Calculated properties

* amorphous SiO2 with 4.1 OH per nm², reaction O-H* + MoCp2H2 → O-MoH(C5H5)2* + H2 (MoCp2H2 = bis(cyclopentadienyl)dihydridomolybdenum) at a full inhibitor layer of bis(dimethylamino)dimethylsilane (bound by SiMe2(NMe2)2 + H* → SiC4H12N* + C2H7N; 2.1 per nm²), 1.45 nm² cell: r²SCAN+rVV10 (remark: a spectator ligand has slipped on or left its metal; an unconfirmed saddle; one patch of a glass that a learned potential made; the slab has a lower form) distance between the two reacting hydrogen atoms at the transition state 0.92 Å, r‡(Mo–O) for the reacting atoms 2.32 Å, r‡(O–H) for the reacting atoms 1.38 Å, r‡(Mo–H) for the reacting atoms 1.85 Å